First-principles data

Crystal; Space group; System; expt.; Functional; Remark; Result
Co4Ge2Ni3; P-3m1; -; -; GGA-PBEsol; -; "elastic modulus C13 114.6 GPa; elastic modulus C33 417.0 GPa; elastic modulus C44 51.96 GPa; largest atomic spin magnetic moment 1.245 μB; isotropic Poisson ratio (VRH) 0.397; longitudinal acoustic velocity (polycrystalline average) 5.439 km s⁻¹"
CsO2Y; R-3m; -; -; SG4; -; directional harmonic mean hole mass ⟨1/mh*⟩⁻¹ 1.053 m0
Ba3Ca; P-6m2; -; -; r²SCAN; without LO-TO splitting; maximum zone-center phonon frequency (no LO-TO splitting) 110 cm⁻¹
BiGeY; Cmcm; -; -; PBEsol+U+D3(BJ); -; DOS within ~0.2 eV of EF 0.364 states/eV per atom
CdMgS6Si2; R3; -; -; r²SCAN+D3(BJ)-ATM; -; conduction-band effective mass 0.52 m0
B1 scandium nitride; -; -; band gap = 0.9 eV; SCAN; -; computed band-gap energy 0.32 eV
SnTe4Zn2; I-4; -; -; WC; -; formation enthalpy -0.25 eV/atom
CoPt8; I4/mmm; -; -; optB86b-vdW; -; "DOS within ~0.2 eV of EF 1.417 states/eV per atom; spin polarization around the Fermi energy -32.32 %; largest atomic spin magnetic moment 2.063 μB"
CoNi6Sb; P-6m2; -; -; GGA-PBEsol; -; wavenumber of the lowest-lying optical phonon at the Brillouin zone centre (negative if imaginary) 116.9 cm⁻¹
Hf2V3Ni; R-3m; on the lattice of Ta2V3Ni; -; HSE; -; wavenumber of the lowest-lying optical phonon at the Brillouin zone centre (negative if imaginary) 124.5 cm⁻¹
CdCu2SeSiTe3; Cm; -3% uniaxial deformation along [100]; -; r²SCAN; -; wavenumber of the lowest-lying optical phonon at the Brillouin zone centre (negative if imaginary) 44.44 cm⁻¹
CdHfPd6; P4/mmm; -; -; PET-OMat-S (machine-learned potential); -; B0 149 GPa
CdHg3Te4; Pmm2; -; -; r²SCAN; -; formation enthalpy -0.29 eV/atom
Mo2Mn3Si; R-3m; -; -; GGA-PBEsol; -; "DOS within ~0.2 eV of EF 1.170 states/eV per atom; spin polarization around the Fermi energy 27.61 %; Voigt–Reuss–Hill shear modulus 122.6 GPa; E_VRH 318.5 GPa; elastic modulus C11 419.2 GPa; elastic modulus C12 216.9 GPa"
CdS6Se2Zn7; P3m1; -; -; r²SCAN; -; "unit cell dimension a 3.893 Å; unit-cell edge length c 25.64 Å; crystallographic density Dx 4.542 g/cc; mean nearest-neighbour distance 2.358 Å"
RbMgAuSe2; Cmme; -; -; r²SCAN; doubtful; directional harmonic mean hole mass ⟨1/mh*⟩⁻¹ 0.601 m0
manganese tantalate; C2/m; -; -; GGA-PBEsol; -; wavenumber of the lowest-lying optical phonon at the Brillouin zone centre (negative if imaginary) -82.60 cm⁻¹
AuInO4Ra2; P4/mmm; (110)-plane biaxial strain: +1.5%, cell clamped out of plane; -; B3PW91; -; computed smallest direct gap 2.909 eV
In3PdZn4; P4/mmm; -; -; PET-OMAD-S (machine-learned potential); doubtful: it relaxed to a cell whose proportions differ from the given one's by over 8%; formation enthalpy -0.04 eV/atom
Sc3As2Se; Immm; -; -; HSE; without LO-TO splitting; maximum zone-center phonon frequency (no LO-TO splitting) 261 cm⁻¹
HfO8Si2Ti; C222; -0.75% uniaxial deformation along [010]; -; r²SCAN; -; "wavenumber of the lowest-lying optical phonon at the Brillouin zone centre (negative if imaginary) 123.5 cm⁻¹; mean phonon thermal conductivity κph at a temperature of 300 K 5.823 W/mK; κl,avg (300 K, no isotope scattering) 5.832 W/mK"
HfZrSi; P4/nmm; -; -; r²SCAN; -; "crystallographic density Dx 8.606 g/cc; mean nearest-neighbour distance 2.740 Å; unit cell dimension a 3.895 Å; unit-cell edge length c 7.574 Å; mean Zr-site bond distance (CN = 8) 2.805 Å"
GaInLi2Se4; I-4; +2% uniaxial deformation along [001]; -; r²SCAN; -; computed band-gap energy 2.38 eV
AgCuSb; F-43m; -; -; GGA-PBEsol; -; "elastic modulus C44 27.40 GPa; isotropic Poisson ratio (VRH) 0.374; longitudinal acoustic velocity (polycrystalline average) 3.888 km s⁻¹; isotropic aggregate VS 1.746 km s⁻¹; elastic-constant Debye temperature TD 217.6 K"
CdHg3Se3Te; R3m; -; -; Stillinger-Weber (force field); -; wavenumber of the lowest-lying optical phonon at the Brillouin zone centre (negative if imaginary) 61.11 cm⁻¹
PPd5Zn; P4/mmm; -; -; PET-OMat-S (machine-learned potential); -; wavenumber of the lowest-lying optical phonon at the Brillouin zone centre (negative if imaginary) 74.18 cm⁻¹
AsGa2N; P-4m2; applied [110]–[001] shear of +3%; -; HSE; -; "computed smallest direct gap 0.564 eV; elastic strain energy 3.633 meV atom⁻¹; stress in shear 2.354 GPa"
SbAsS2F2; Pmn21; -; -; optB88-vdW; -; formation enthalpy -1.28 eV/atom
Hg2MgS5Zn2; Imm2; -; -; PET-OMAD-S (machine-learned potential); -; B0 64 GPa
LaHF2; R3m; -; -; M08-SO; -; computed smallest direct gap 8.621 eV
PPdSr; P6_3/mmc; -; -; HSE; -; DOS within ~0.2 eV of EF 0.296 states/eV per atom
S2SnSr; Pmc2_1; -; -; rev-vdW-DF2; -; conduction-band effective mass 0.12 m0